First-principles data

r2SCAN + SOC gives mobile holes (h⁺) in TlClO3 (thallium(I) chlorate) (R3m, No. 160) a thermopower at 600 K for a doping level of 1e+18 cm⁻³ of 844 μV K⁻¹, a thermopower at 600 K for a doping level of 1e+19 cm⁻³ of 645 μV K⁻¹, a thermopower at 600 K for a doping level of 1e+20 cm⁻³ of 447 μV K⁻¹ and a thermopower at 600 K for a doping level of 1e+21 cm⁻³ of 249 μV K⁻¹.

r2SCAN meta-GGA gives Sr2CdZnO2S2 (P3m1, No. 156) a 1D u_rms(Sr) at 0 K of 0.042 Å, a 1D u_rms(Cd) at 0 K of 0.043 Å, a 1D u_rms(Zn) at 0 K of 0.048 Å, a 1D u_rms(O) at 0 K of 0.059 Å and a 1D u_rms(S) at 0 K of 0.053 Å.

r2SCAN meta-GGA predicts that Pb7SnTe8 (Fm-3m, No. 225) has an electronic band gap at 300 K from the r2SCAN+rVV10 functional of 0.62 eV.

r2SCAN+U predicts that CrP4O12 (P-1, No. 2) has a phonon free energy Fph(50 K) of 100 meV/atom, a phonon free energy Fph(100 K) of 99 meV/atom, a phonon free energy Fph(200 K) of 92 meV/atom, a phonon free energy Fph(298 K) of 80 meV/atom, a phonon free energy Fph(600 K) of 13 meV/atom and a phonon free energy Fph(1000 K) of -126 meV/atom.

r2SCAN meta-GGA predicts that alpha-cristobalite silicon dioxide (P41212, No. 92) has an rms vibrational amplitude of silicon in the c direction at 298 K of 0.088 Å, a root-mean-square displacement of silicon perpendicular to the c axis at 298 K of 0.087 Å, an rms vibrational amplitude of oxygen in the c direction at 298 K of 0.117 Å and a root-mean-square displacement of oxygen perpendicular to the c axis at 298 K of 0.131 Å.

r2SCAN meta-GGA predicts that BaPdRhO6 (P312, No. 149) has an average Ba vibrational frequency ωav of 87 1/cm, an average Pd vibrational frequency ωav of 250 1/cm, an average Rh vibrational frequency ωav of 260 1/cm and an average O vibrational frequency ωav of 426 1/cm.

r2SCAN meta-GGA gives CuRhSiS4 (Imma) a phonon free energy Fph(50 K) of 51 meV/atom, a phonon free energy Fph(100 K) of 49 meV/atom, a phonon free energy Fph(200 K) of 39 meV/atom, a phonon free energy Fph(298 K) of 20 meV/atom, a phonon free energy Fph(600 K) of -77 meV/atom and a phonon free energy Fph(1000 K) of -264 meV/atom.

r2SCAN and r2SCAN+rVV10 predicts that CsSmCdTe3 (Cmcm, No. 63) has a highest polar LO phonon frequency of 170 1/cm.

r2SCAN meta-GGA gives Na2MgSiO4 (Pc, No. 7) a highest polar LO phonon frequency of 996 1/cm.

HSE06 + SOC gives TlScSe2 (R-3m, No. 166) a S_undoped(600 K) of 388 μV K⁻¹ and a S_undoped(900 K) of 250 μV K⁻¹.

PBEsol + SOC gives Th2Pd (I4/mcm, No. 140) an electrical resistivity along the a axis at 300 K of 73 uOhm cm and an electrical resistivity along the c axis at 300 K of 62 uOhm cm.

r2SCAN+rVV10 predicts that Cd4TeSe3 (R3m) has a phonon free energy Fph(50 K) of 20 meV/atom, a phonon free energy Fph(100 K) of 12 meV/atom, a phonon free energy Fph(200 K) of -18 meV/atom, a phonon free energy Fph(298 K) of -59 meV/atom, a phonon free energy Fph(600 K) of -229 meV/atom and a phonon free energy Fph(1000 K) of -514 meV/atom.

DFT (PBEsol) predicts that Ni4GeSi3 (P21/m, No. 11) has a relative increase in electrical resistivity with temperature at 300 K of 0.38 % per K, a 77 K resistivity of 1.2 uOhm cm, a 8 nm wire resistivity at 300 K along the best of three axes of 18 uOhm cm, an electronic mean free path λ at T = 300 K weighted by contribution to the current of 14 nm, a Drude relaxation time at 300 K of 19 fs and a Wiedemann–Franz estimate of κe at T = 300 K of 74 W/(m K).

HSE06 + SOC gives mobile electrons in Ba2SrGa2As4 (C2/m, No. 12) a maximum power factor divided by relaxation time at 300 K of 11 ×10¹⁰ W/(m K² s), a maximum power factor divided by relaxation time at 600 K of 25 ×10¹⁰ W/(m K² s) and a maximum power factor divided by relaxation time at 900 K of 37 ×10¹⁰ W/(m K² s).

PBEsol + SOC predicts that YZnSn (P63/mmc, No. 194) has a phonon energy at 50% accumulation of the 77 K electrical resistivity of 13 meV.

r2SCAN meta-GGA predicts that double perovskite Sr2YBiO6 (T/K = 300) has an a-axis phonon thermal conductivity κph of 3.5 W/(m K), a κL along b of 3.3 W/(m K) and a lattice thermal conductivity κl in the c direction of 3.6 W/(m K).